Simulation summary

[rVV10] ReMoS3Te in Pmn21, free-standing 2D crystal, 1 layer thick: formation energy = -0.4 eV/atom